First-principles data

evGW0@PBEsol gives the (010) surface of ScNbCo2Sb2 [Pmn21] (8.4 Å film) (remark: doubtful: the gap is so narrow that the bands may be crossed or inverted) a calculated band gap of 0.04 eV.
rVV10 predicts that an atomically thin sheet of In₂Te₅(II) [C2/c] (3-layer slab) has a calculated smallest direct gap of 0.927 eV.
HSE06 gives a rhombohedral AlAuSr₂(11-20) slab [R3m] (thickness t = 9.0 Å) a calculated band gap of 0.00 eV.
HSE06 gives a trigonal Cs₂Sb₂Al₂O₇(10-10) slab [P-3m1] (thickness t = 9.9 Å) an electron affinity of 2.29 eV.
PBEsol gives a neutral N interstitial in Pt2Cu3 [Pm] (30-atom cell) a density of states within about 0.4 eV of the Fermi level of 0.562 states/eV per atom.
SevenNet-0 (machine-learned potential) predicts that monoclinic CdPd₅ [C2/m] has a bulk modulus of 143 GPa.
PBEsol predicts that a neutral Zn interstitial in Zn3STe2 [C222] (24-atom cell, from the pure elements) has a defect formation energy of 1.78 eV.
HSE06 predicts that Ga substituting for Si (site 1 of 3) in Y2FePt3Si4 [C222] (1 in 12) (remark: doubtful: the average over energy may be far from the value at the Fermi level itself, and can even change the other way) has a density of states within about 0.4 eV of the Fermi level of 0.288 states/eV per atom.
PBEsol gives the point defect Mg_Si (site 4 of 5) in 15R-SiC [R3m] (substituted fraction x = 1/35) (remark: doubtful: the moment doesn't fit the electron count, so bands are partly filled on this k-mesh) a net spin moment of the cell of 1.875 μB and a largest spin moment on one atom of 0.206 μB.
WC gives triclinic ordered In₀.₅Al₀.₅Se [P-1] (remark: doubtful: it includes the strain energy of another functional's geometry) an energy of formation of -0.68 eV/atom.
HSE06 gives cubic GaCuPdIr [F-43m] a calculated band gap of 0.00 eV.
r2SCAN gives tetragonal Fe₂ThSi₂ [I4/mmm] a calculated band gap of 0.00 eV.
BEEF-vdW gives orthorhombic Ti₂HfN₂ [Immm] (remark: doubtful: it includes the strain energy of another functional's geometry) an energy of formation of -1.46 eV/atom.
HSE06 gives a monoclinic Bi₂In₂Ba₂P(010) slab [C2/m] (thickness t = 10.8 Å) a calculated band gap of 0.00 eV.
PET-OMAD-S (machine-learned potential) gives rhombohedral AlZr₆N [R-3] a bulk modulus of 107 GPa.
PBEsol predicts that an orthorhombic Sn₆Au₂Mn(100) slab [Immm] (thickness t = 9.0 Å) has a net moment of 0.28 μB/atom.
r2SCAN+D3(BJ)-ATM gives rhombohedral Al₆Rh₆SiGe₂ [R-3] (remark: doubtful: it includes the strain energy of another functional's geometry) an energy of formation of -0.77 eV/atom.
HSE06 predicts that the point defect Cr_Fe in orthorhombic CoFeMn₂ [Pmm2] (substituted fraction x = 1/8) has a density of states within about 0.4 eV of the Fermi level of 0.733 states/eV per atom.
optB88-vdW gives the (110) surface of Fe4Pd5 [I4/mmm] (11.3 Å film) a net moment of 1.51 μB/atom.
r2SCAN predicts that Co5Ag3 [P3m1] has a density of states within about 0.4 eV of the Fermi level of 0.708 states/eV per atom, a spin polarisation near the Fermi level of -63.52 % and a largest spin moment on one atom of 2.056 μB.
PET-OMat-S (machine-learned potential) gives the neutral point defect Si_Te in orthorhombic La₅Si₂Te [Fmmm] (relative to the pure elements, supercell of 32 atoms) a defect formation energy of 1.42 eV.
HSE06 predicts that the neutral point defect Agᵢ in tetragonal PbAgSeF [P4/nmm] (relative to the pure elements, supercell of 32 atoms) (remark: doubtful: it includes the strain energy of another functional's geometry) has a defect formation energy of 2.77 eV.
PBEsol gives a neutral Ga-on-Cu antisite (5-fold site) in Ca2Cu3ZnGa4 [P-4m2] (30-atom cell) a density of states within about 0.4 eV of the Fermi level of 0.397 states/eV per atom.
HSE06 gives Ga substituting for Ge (8-fold site) in Sr5Ge3 [I4/mcm] (1 in 12) a density of states within about 0.4 eV of the Fermi level of 0.487 states/eV per atom.